First-principles data

According to PBEsol, tetragonal Mg₂BeHgTe₄ (magnesium beryllium mercury telluride) in P4̄2m (remark: doubtful) has a mean electronic relative permittivity of 8.079 and a long-wavelength refractive index (mean over directions) of 2.842.
At the r2SCAN+D3(BJ) level, monoclinic InSiS₃ in C2/m shows a mean electronic relative permittivity of 6.074 and a long-wavelength refractive index (mean over directions) of 2.465.
At the r2SCAN level, orthorhombic intermetallic RbKAuBi in Ama2 (remark: doubtful) shows a mean electronic relative permittivity of 7.605 and a long-wavelength refractive index (mean over directions) of 2.758.
According to r2SCAN, Sr4YSc7O16 in Pm has a mean electronic relative permittivity of 4.145 and a long-wavelength refractive index (mean over directions) of 2.036.
At the PBEsol level, monoclinic Cs₃RbAu₂As₂ (cesium rubidium gold arsenide) in Pm (on the lattice of Cs3RbAu2Sb2) (remark: doubtful) shows a mean electronic relative permittivity of 7.146 and a long-wavelength refractive index (mean over directions) of 2.673.
At the PBEsol level, BaCaGe4S10 in P1 (remark: doubtful) shows a mean electronic relative permittivity of 9.033 and a long-wavelength refractive index (mean over directions) of 3.005.
At the r2SCAN+D3(BJ) level, Hf2ZrGeO8 in I-4 shows a mean electronic relative permittivity of 4.604, a long-wavelength refractive index (mean over directions) of 2.146 and a birefringence (extraordinary less ordinary index) of -0.083.
According to LDA, orthorhombic zinc metagermanate in Amm2 (+1.6% uniaxial strain along [010]) has a mean electronic relative permittivity of 3.401 and a long-wavelength refractive index (mean over directions) of 1.844.
According to AK13, cubic zinc sulfide (+6.75% shear strain between [110] and [001]) has a mean electronic relative permittivity of 4.823 and a long-wavelength refractive index (mean over directions) of 2.196. In the lab, unstrained ZnS (cubic, F-43m) shows an electronic permittivity of 5.1 (298 K). In the lab, unstrained ZnS (zincblende, F-43m) shows a refractive index of 2.36 (single crystal, n0).
According to r2SCAN, tetragonal RbK₃Po₂ in P4̄m2 has a mean electronic relative permittivity of 3.560 and a long-wavelength refractive index (mean over directions) of 1.887.
At the r2SCAN+D3(BJ) level, orthorhombic Be₄TeSe₃ in Amm2 shows a mean electronic relative permittivity of 5.734 and a long-wavelength refractive index (mean over directions) of 2.395.
At the PBEsol level, monoclinic Cu₂ZnI₃Cl in Cm shows a mean electronic relative permittivity of 5.463 and a long-wavelength refractive index (mean over directions) of 2.337.